DFT results

Formula, Symmetry, measured, Theory, Enthalpy of formation [eV atom⁻¹]
cubic PdTe, #225, PdTe (P63/mmc): formation enthalpy -9 kcal/mol (298 K), GGA-PBEsol, -0.29
tetragonal TiO(SO₄), #85, TiO(SO4) (phase not stated): formation enthalpy -1637 kJ/mol (298 K), r2SCAN+D4, -2.23
rock-salt InSe, -, InSe (phase not stated): formation enthalpy -118 kJ/mol (298.15 K), r2SCAN+rVV10, -0.56
hexagonal ScAlO₃, #194, -, r²SCAN, -3.56
trigonal Tl₃NbO₄, #150, -, r²SCAN, -1.70
cubic LiMgPdGe, #216, -, r²SCAN, -0.53
tetragonal Pd₈Pt₁₁Zn₅, #123, -, r²SCAN, -0.31
orthorhombic Rb₂AuCl₆, #65, -, rev-vdW-DF2, -1.15
tetragonal CaZn₂Si₂, #139, -, GGA-PBE, -0.29
trigonal La₂Yb, #164, -, r²SCAN, 0.00
cubic RbK₂Bi, #225, -, r2SCAN+rVV10, -0.52
tetragonal La₂ReO₅, #87, -, r²SCAN, -3.07